Simulation summary

Crystal, Symmetry, Case, Method, Magnetic moment [μB/atom]
lithium nickel phosphate, "Pnma, orthorhombic", -, PBE+U, 0.00
CePd2Ga2, P4/nmm, -1.5% biaxial strain in the (110) plane, DFT (PBEsol), 0.14
Cr₂OSe, "R3̄m, rhombohedral", fixed Mn₂OSe cell, DFT (PBE), 1.84
Mn2PI, Cm, "-3% uniaxial strain along [100], other dimensions held", HSE06 hybrid DFT, 0.00
La3TiAl2O9, P4/mmm, -, r2SCAN meta-GGA, 0.06
Eu₄HfAl₁₅, "R3̄m, rhombohedral", -, PBE+U, 0.00
BaScFe₂O₅, "P4/nmm, tetragonal", -, r2SCAN meta-GGA, 0.00
manganese monoselenide, "R3̄m, rhombohedral", -, PBEsol+U, 0.00
Co₅Pd₃Si₂Ge₂, "Pmm2, orthorhombic", -, DFT-LDA, 0.10
Fe₅Ni, "P6̄m2, hexagonal", fixed Ru₅Ni cell, DFT (PBE), 2.38
Zr₂Ni₂In, "P4/mbm, tetragonal", -, DFT (PBE), 0.00
Fe₂PtCo, "Pmmm, orthorhombic", -, DFT-LDA, 1.29